Formula & Theory & Remark & top of the proposed energy profile, referenced to the adsorbed reactant [eV] \\
\hline
reaction W(Cp)* → W* + (Cp)* on W(110) & RPBE//rev-vdW-DF2 & no saddle, and the path may rise further & 0.87 \\